compound & symmetry & functional & result & measured \\
\hline
dilithium telluride & P63/mmc & r²SCAN+D4 & density 3.42 g/cm³; energy above competing phases 111 meV/atom & Li2Te (fluorite, Fm-3m): density 3.39 g/cm³ (X-ray) \\
tantalum tungsten nickel boride (Ta3WNi4B4) & Pm & r2SCAN meta-GGA & density 13.03 g/cm³; energy above competing phases 5 meV/atom; cohesive energy 6.87 eV/atom; states at Fermi level 0.45 per eV per atom & - \\
cobalt monotelluride & P4/nmm & r2SCAN meta-GGA & density 6.72 g/cm³; energy above competing phases 118 meV/atom; cohesive energy 3.51 eV/atom; states at Fermi level 0.73 per eV per atom & CoTe (B8, P63/mmc): density 8.77 g/cm³ \\
sodium aluminum telluride (NaAlTe2) & I-42d & r²SCAN+rVV10 & density 3.84 g/cm³; cohesive energy 3.27 eV/atom & - \\
Ti10O13N3 & Cmcm & r2SCAN meta-GGA & density 4.18 g/cm³; energy above competing phases 48 meV/atom; cohesive energy 6.71 eV/atom; states at Fermi level 0.24 per eV per atom & - \\
Pb3SnGe4Te8 & R3m & r²SCAN+rVV10 & density 7.04 g/cm³; energy above competing phases 41 meV/atom; cohesive energy 3.28 eV/atom & - \\
intermetallic Rb3Ag & P-3 & r2SCAN meta-GGA & density 2.11 g/cm³; cohesive energy 1.25 eV/atom & - \\
TaWN2 & P-6m2 & DFT (PBEsol) & density 15.79 g/cm³; states at Fermi level 0.40 per eV per atom & - \\
GaIrSe3 & R3m & r²SCAN+D4 & density 7.45 g/cm³; energy above competing phases 32 meV/atom & - \\
lithium magnesium palladium hydride (Li3MgPd2H12) & P-4m2 & r2SCAN meta-GGA & density 3.12 g/cm³; energy above competing phases 79 meV/atom; cohesive energy 2.56 eV/atom; states at Fermi level 0.09 per eV per atom & - \\
YScSe2 & Fd-3m & r2SCAN meta-GGA & density 5.48 g/cm³; energy above competing phases 27 meV/atom; cohesive energy 5.20 eV/atom; states at Fermi level 0.58 per eV per atom & - \\
Y4BS3 & I4/mmm & DFT (PBEsol) & density 4.80 g/cm³; energy above competing phases 32 meV/atom; states at Fermi level 0.23 per eV per atom & - \\
lanthanum beryllium titanium sulfide (La3BeTiS7) & P63 & r2SCAN meta-GGA & density 4.30 g/cm³; energy above competing phases 33 meV/atom; cohesive energy 5.50 eV/atom & - \\
lithium vanadium disulfide & P31m & r2SCAN meta-GGA & density 3.19 g/cm³; cohesive energy 4.41 eV/atom & - \\
barium tin niobium oxide (Ba6SnNb4O18) & R-3m & r2SCAN meta-GGA & density 6.39 g/cm³; energy above competing phases -5 meV/atom; cohesive energy 6.27 eV/atom & - \\
Co4Sn6Te3S3 & R-3 & r2SCAN meta-GGA & density 6.90 g/cm³; energy above competing phases 40 meV/atom; cohesive energy 3.62 eV/atom & - \\
dipalladium silicide & I4/mmm & r2SCAN meta-GGA & density 8.71 g/cm³; cohesive energy 4.91 eV/atom; states at Fermi level 0.357 per eV per atom & Pd2Si (hexagonal, large cell, P-62m): density 9.46 g/cm³ \\
spinel nickel orthogermanate & - & r2SCAN meta-GGA & density 6.07 g/cm³; energy above competing phases -47 meV/atom; cohesive energy 5.01 eV/atom & - \\
scandium monotelluride & P4/nmm & r²SCAN+rVV10 & density 5.71 g/cm³; energy above competing phases 59 meV/atom; cohesive energy 4.66 eV/atom; states at Fermi level 0.61 per eV per atom & ScTe (hexagonal, P63/mmc): density 5.65 g/cm³ (298 K) \\
AlBS3 & C2/m & r2SCAN meta-GGA & density 1.97 g/cm³; energy above competing phases 55 meV/atom; cohesive energy 4.55 eV/atom & - \\
L10 iron palladium & - & r2SCAN meta-GGA & density 9.83 g/cm³; energy above competing phases 4 meV/atom; cohesive energy 4.49 eV/atom; states at Fermi level 0.61 per eV per atom & - \\
intermetallic CoGaAl2 & Cmcm & r2SCAN meta-GGA & density 5.48 g/cm³; energy above competing phases 98 meV/atom; cohesive energy 3.92 eV/atom; states at Fermi level 0.19 per eV per atom & - \\
intermetallic Mo2Tc & P-3m1 & r²SCAN+rVV10 & density 10.61 g/cm³; energy above competing phases 42 meV/atom; cohesive energy 6.14 eV/atom; states at Fermi level 1.02 per eV per atom & - \\
GeSiTe2 & R3m & r2SCAN meta-GGA & density 5.51 g/cm³; energy above competing phases 215 meV/atom; cohesive energy 3.15 eV/atom & - \\
intermetallic Ti4OsIr6Al4 & P-43m & r2SCAN meta-GGA & density 12.34 g/cm³; cohesive energy 6.57 eV/atom; states at Fermi level 0.248 per eV per atom & - \\
AgZn2InSe4 & I-4 & r2SCAN meta-GGA & density 5.52 g/cm³; cohesive energy 2.97 eV/atom & - \\